Interstitial Mo (Mo_i) in cubic Mg3CdTe4 (P-43m) (an ordered alloy) was studied in HSE06 (remark: a lower state may be missing; spin-orbit coupling matters here, and is left out; less sure for a partly filled d or f shell; the host's gap may be too narrow; this method missed its lab check), where its (2+/3+) thermodynamic transition level above the valence band edge equals 0.35 eV, its (2+/3+) thermodynamic transition level below the conduction band edge equals 2.40 eV, its (+/2+) thermodynamic transition level above the valence band edge equals 0.89 eV, its (+/2+) thermodynamic transition level below the conduction band edge equals 1.87 eV, its (0/+) thermodynamic transition level above the valence band edge equals 2.20 eV and its (0/+) thermodynamic transition level below the conduction band edge equals 0.55 eV.

Within r²SCAN+rVV10, a Ti atom (bonded to 4 Cl, and to O of the surface) of intact adsorbed TiCl4 on fluorinated monoclinic HfO2(001), with 7.6 bridging F per nm² (coverage 0.95 per nm²) (remark: one of several forms of this termination; the surface is metastable, as it has a lower form) is found to have a min. Ti-Cl bond distance of 2.17 Å, a maximum Ti–Cl bond length of 2.43 Å, a r(Ti_ads–O_surf) of 1.90 Å and a vertical offset Δz from the highest non-H atom of the pre-adsorption surface of 1.7 Å.